Task: estimate the DFT-HSE06 result for the Sb_Zr defect in monoclinic ZrO2 (P21/c) (μ_tot(q = 0) = 1 μB, μ_tot(q = -1) = 0 μB) (remark: one charge is never the lowest (negative U); the host also self-traps holes; such energies were too low in their lab check).
Answer: vertical emission energy for recombination of a valence band hole with the defect in charge state -1 1.68 eV and optical ionization energy (vertical) for hole detrapping from charge 0 3.97 eV

Task: estimate the DD-r2SCAN result for the Bi_Y defect in cubic Y2O3 (on Y bonded to 6 O at 2.28 Å on average, magnetization 1 μB per cell at charge +1 and 0 μB per cell at charge 0) (remark: one charge is never the lowest (negative U); the host also self-traps holes; such values missed their lab check).
Answer: vertical emission energy for recombination of a valence band hole with the defect in charge state 0 1.29 eV and optical ionization energy (vertical) for hole detrapping from charge +1 3.50 eV